{"formula": "Ho3Ni6Ga2", "sg": "Im-3m", "xc": "r²SCAN", "average Bader charge of Ho [e]": 1.31, "average Bader charge of Ni [e]": -0.55, "average Bader charge of Ga [e]": -0.29}
{"formula": "Sr3Ce3NpN8 (strontium cerium neptunium nitride)", "sg": "R-3m", "xc": "HSE06", "calculated electronic band gap [eV]": 2.4}
{"formula": "C12H12N2O4S2", "sg": "C2/c", "xc": "r2SCAN+rVV10 shifted to the HSE06 gap", "refractive index n (λ → ∞)": 1.82, "optical permittivity ε_opt": 3.31, "real part of the complex refractive index at 589 nm": 1.88, "birefringence Δn at long wavelengths": 0.408, "Δn at 589 nm": 0.482, "Abbe's number": 16}
{"formula": "BiBSe3O9", "sg": "P2_1/c", "xc": "r²SCAN", "EFG tensor eigenvalue V_zz for Bi [×10²¹ V/m²]": 12.8, "Bi quadrupolar asymmetry parameter η_Q": 0.58, "magnitude of e²qQ/h at the Bi site [MHz]": 131, "highest Bi NQR frequency [MHz]": 21.2, "EFG tensor eigenvalue V_zz for B [×10²¹ V/m²]": -0.43, "B quadrupolar asymmetry parameter η_Q": 0.74}
{"formula": "Ca2Pd3Au3 intermetallic", "sg": "Pmmm", "xc": "r²SCAN", "Ca-3d N(E_F) per eV per Ca atom": 0.13, "Pd-4d N(E_F) per eV per Pd atom": 0.064, "Au-5d N(E_F) per eV per Au atom": 0.020}
{"formula": "PbGa2Cl6 (lead gallium chloride)", "sg": "C2/c", "xc": "r2SCAN+rVV10", "EFG tensor eigenvalue V_zz for Pb [×10²¹ V/m²]": -11.9, "Pb quadrupolar asymmetry parameter η_Q": 0.87, "EFG tensor eigenvalue V_zz for Ga [×10²¹ V/m²]": -12.1, "Ga quadrupolar asymmetry parameter η_Q": 0.40, "magnitude of e²qQ/h at the Ga site [MHz]": 49.9, "highest Ga NQR frequency [MHz]": 25.6}
{"formula": "La3BeCrS7", "sg": "P63", "xc": "r²SCAN", "band gap pressure coefficient [meV/GPa]": -65.2, "calculated band gap volume deformation potential [eV]": 3.84, "calculated logarithmic volume derivative of the minimum direct bandgap [eV]": 3.82, "relative change in magnetic moment per unit volumetric strain, (dM/M)/(dV/V)": 0.21, "bulk modulus under hydrostatic loading [GPa]": 58.8}
{"formula": "Rh3SnB (rhodium tin boride)", "sg": "R-3m", "xc": "r²SCAN", "average Bader volume per Rh atom [Å³]": 15.7, "average Bader volume per Sn atom [Å³]": 17.1, "average Bader volume per B atom [Å³]": 6.8}
{"formula": "Hf3AsN", "sg": "Cmcm", "xc": "r²SCAN", "average Bader charge of Hf [e]": 1.30, "average Bader charge of As [e]": -1.91, "average Bader charge of N [e]": -1.98}
{"formula": "Cr2MnAl intermetallic", "sg": "Immm", "xc": "r²SCAN", "average Bader volume per Cr atom [Å³]": 14.0, "average Bader volume per Mn atom [Å³]": 14.9, "average Bader volume per Al atom [Å³]": 12.8}
{"formula": "Zr3BrCl7", "sg": "P3m1", "xc": "r2SCAN+rVV10", "energy above the ground-state hull [meV per atom]": 0.0, "cohesive energy (E_coh) [eV atom⁻¹]": 4.64, "calculated density [g/cm^3]": 3.60}
{"formula": "Eu2Re6S11 (europium rhenium sulfide)", "sg": "R-3c", "xc": "r²SCAN", "electron band mass [m0]": 4.00}
{"formula": "La12MgIn3 intermetallic", "sg": "P4/mmm", "xc": "r²SCAN", "J_s [T]": 0.010, "spin polarisation P(E_F) [%]": 6}
{"formula": "YNi2AsN", "sg": "Cmcm", "xc": "r²SCAN", "real part of the dielectric constant at a wavelength of 633 nm": -1.2, "ε_2 at 633 nm": 12}
{"formula": "Sm3FeAlS7 (samarium iron aluminum sulfide)", "sg": "P6_3", "xc": "r2SCAN shifted to the HSE06 gap", "remark": "4f levels left out", "calculated E_onset − E_g [eV]": 0.39, "photon energy hν at the 10 per micron onset of direct absorption [eV]": 3.61, "linear absorption coefficient (direct transitions, 589 nm) [per μm]": 0.00, "photovoltaic efficiency limit of a 0.5 μm film from direct optical transitions [%]": 3.2}
{"formula": "Li4RuIrO6 (lithium ruthenium iridium oxide)", "sg": "C2", "xc": "r²SCAN", "modulus of the Ru atomic spin moment with SO coupling [μ_B]": 1.39, "modulus of the Ir atomic spin moment with SO coupling [μ_B]": 0.32}